Simulation summary

Within HSE06+D3(BJ), the Sn$_{As}$ defect (next to 4 In) in AlAs$_2$In$_5$P$_4$ (space group P3m1) (1/8 substitution) is found to have a theoretical max. energy gap near E$_F$ of 0.246 eV and a theoretical ε(lowest unoccupied) − ε(highest occupied) of 0.000 eV. Within PBE+D3(BJ), a two-dimensional (2D) nanosheet of NbS$_2$ (space group P6$_3$/mmc) (2 ML) is found to have a density of states N(E) averaged over approximately E$_F$ ± 0.2 eV of 0.835 states/eV per atom. A neutral Si vacancy in PbSiC2 (space group P-4m2) (32-atom cell) was studied in r2SCAN, where its total magnetization of the cell equals 3.968 μB and its highest spin moment of any atom equals 0.404 μB. Within PBEsol, the (11-20) surface of SrBiSbO6 (space group P312) (8.2 Å film) is found to have a theoretical band gap E$_g$ of 1.02 eV. Within rev-vdW-DF2, the V$_{Ga}$ (q = 0) defect (site 2 of 2) in ordered In$_{0.5}$Ga$_{0.5}$S$_{0.25}$Se$_{0.75}$ (space group P3m1) (32 atoms per supercell, pure elements as reference) (remark: doubtful: it includes the strain energy of another functional's geometry) is found to have an E$_f$ of 2.25 eV. Within PBE, a (110) film of MnO (about 9 Å thick, with Co for the outermost Mn) is found to have a density of states N(E) averaged over approximately E$_F$ ± 0.2 eV of 0.613 states/eV per atom, a spin polarization near E$_F$ of 25.02 % and a highest spin moment of any atom of 4.225 μB. Within PBE+D3(BJ), a two-dimensional (2D) nanosheet of paraguanajuatite (Bi$_2$Se$_3$) (2 ML) is found to have a VBM depth below vacuum of 5.55 eV. Within r2SCAN, MoReS2Te2 (space group Imm2) is found to have a density of states N(E) averaged over approximately E$_F$ ± 0.4 eV of 0.377 states/eV per atom. Within PBEsol, the (11-20) surface of SnSi3 (space group P3m1) (4.0 Å film, hydrogen-capped) is found to have a theoretical band gap E$_g$ of 2.67 eV. Within revTPSS, a neutral Ba interstitial in Ba3Si4 (space group P42/mnm) (28-atom cell, Ba-rich) (remark: doubtful: it includes the strain energy of another functional's geometry) is found to have an E$_f$ of 2.08 eV. A sheet of TiSn3Se8 (space group P2/m) (1 layer) was studied in LDA (remark: doubtful), where its E$_{vac}$ − E$_F$ equals 5.99 eV. The V$_{Co}$ (q = 0) defect in Co$_2$Si$_2$Zr (space group I4/mmm) (25 atoms per supercell, pure elements as reference) was studied in LDA (remark: doubtful: it includes the strain energy of another functional's geometry), where its E$_f$ equals 1.71 eV. C$_2$SiW (space group P3m1) was studied in r2SCAN, where its density of states N(E) averaged over approximately E$_F$ ± 0.4 eV equals 0.355 states/eV per atom. Within revPBE, the N$_{i}$ (q = 0) defect in layered hexagonal AlN (space group P6$_3$/mmc) (aluminum-rich, 48 atoms/cell) (remark: doubtful: it includes the strain energy of another functional's geometry) is found to have an E$_f$ of 7.49 eV. The Y$_{Al}$ (q = 0) defect in cubic Laves phase Al$_2$Y (aluminum-rich, 24 atoms/cell) was studied in PBEsol, where its E$_f$ equals 3.50 eV. Within PBEsol, Fe substituting for Co (6-fold site) in YCo5 (space group P6/mmm) (10% Fe) is found to have a cell parameter a of 4.862 Å, a length of lattice vector c of 3.888 Å, an average of the 6 shortest interatomic distances from the doping site of 2.407 Å and an atomic volume change ΔΩ/Ω$_0$ of 0.752 %. Within PBEsol, O$_4$S$_3$SeTh$_4$ (space group I4mm) (remark: doubtful) is found to have a static k value of 25.0. Within RPBE, the Ti$_{i}$ (q = 0) defect in ordered Hf$_{0.5}$Zr$_{0.25}$Ti$_{0.25}$O$_2$ (space group Pm) (24 atoms per supercell, pure elements as reference) (remark: doubtful: it includes the strain energy of another functional's geometry) is found to have an E$_f$ of 3.63 eV. Within rev-vdW-DF2, the Cd$_{Sb}$ defect (site 3 of 3) in BiSb$_3$SeTe$_5$ (space group Cm) (1/9 substitution) is found to have a theoretical max. energy gap near E$_F$ of 0.324 eV and a theoretical ε(lowest unoccupied) − ε(highest occupied) of 0.000 eV. Within r2SCAN, OsSe$_2$(001) surface (space group Pa$\bar{3}$) (slab thickness = 5.9 Å) is found to have a VBM depth below vacuum of 4.91 eV. Within PBEsol, AlNb$_6$Sn (space group Pm$\bar{3}$) (remark: doubtful: the cell and its end members may not have kept one structure) is found to have a ΔE$_{mix}$ vs. Pm$\bar{3}$n Nb$_3$Al and Pm$\bar{3}$n Nb$_3$Sn of 2.480 meV atom⁻¹. Within LDA, ordered AlP$_{0.4}$As$_{0.4}$Sb$_{0.2}$ (space group Imm2) is found to have a heat of formation of -0.46 eV per atom. zinc-blende AlP (space group F-43m) was studied in PET-OMAD-S+D3(BJ) (machine-learned potential), where its atomic volume equals 20.0 Å³ per atom. GeN$_2$OSi(010) surface (space group Cm) (slab thickness = 6.0 Å) was studied in PBE, where its mean NN distance equals 1.691 Å, its film thickness t from the outermost nuclear positions equals 5.609 Å and its shortest nearest-neighbor distance equals 1.633 Å. ordered Sn$_{0.125}$Si$_{0.875}$C (space group Pm) was studied in r2SCAN, where its cell parameter a equals 5.441 Å, its unit cell dimension b equals 3.136 Å, its length of lattice vector c equals 10.29 Å and its β angle of the conventional unit cell equals 90.03 °. Within r2SCAN, CdSb$_2$Sn (space group R3m) is found to have a density of states N(E) averaged over approximately E$_F$ ± 0.4 eV of 0.195 states/eV per atom. Sc7Cl10 (space group C2/m) was studied in r2SCAN, where its density of states N(E) averaged over approximately E$_F$ ± 0.4 eV equals 0.443 states/eV per atom. body-centered cubic Na was studied in rSCAN (remark: doubtful), where its density of states N(E) averaged over approximately E$_F$ ± 0.4 eV equals 0.491 states/eV per atom. Within PBE, a two-dimensional (2D) nanosheet of ordered CrSiTe$_{0.5}$S$_{2.5}$ (remark: not the ground state) is found to have a magnetization M of 0.60 μB per atom. Within PBEsol, ordered K$_{0.8}$Na$_{0.2}$Cl(010) surface (space group Immm) (slab thickness = 6.2 Å) is found to have a mean NN distance of 2.985 Å, a film thickness t from the outermost nuclear positions of 3.698 Å and a shortest nearest-neighbor distance of 2.781 Å. ordered Ga$_{0.5}$Al$_{0.5}$N(11$\bar{2}$0) surface (space group P3m1) (slab thickness = 6.3 Å) was studied in HSE06@PBE, where its VBM depth below vacuum equals 6.75 eV. Within PBE, Al$_6$AsP$_2$Sb$_3$ (space group Cm) is found to have a bulk modulus of 60 GPa.